Mg2Mn9ZnO16 (space group C2)
functional: PBE+U
lattice constant a: 8.263 Å
lattice parameter b: 8.192 Å
c-axis lattice parameter: 9.463 Å
lattice angle β of the conventional cell: 90.00 degrees

Zr₂TaCo₂Si₃ (space group Cmc2₁, orthorhombic)
functional: PBEsol
maximum first-shell bond length around zirconium: 3.379 Å